alpha-Al2O3 (R-3c), Cl on O's site next to Ga on Al's site, charge -1 by DFT (r2SCAN) (remark: such values missed their lab check) → O 1s E_B(defective) − E_B(pristine) in the initial-state picture for an atom 2.1 Å from the defect centre -1.27 eV, O 1s E_B(defective) − E_B(pristine) in the initial-state picture for an atom 2.2 Å from the defect centre -1.45 eV, ΔE_B(O 1s) relative to the perfect crystal (initial state, mean of 2 atoms 2.4 Å from the defect centre) -1.21 eV, O 1s E_B(defective) − E_B(pristine) in the initial-state picture for an atom 2.7 Å from the defect centre -0.30 eV, O 1s E_B(defective) − E_B(pristine) in the initial-state picture for an atom 3.0 Å from the defect centre -1.35 eV, ΔE_B(O 1s) relative to the perfect crystal (initial state, mean of 2 atoms 3.6 Å from the defect centre) -0.34 eV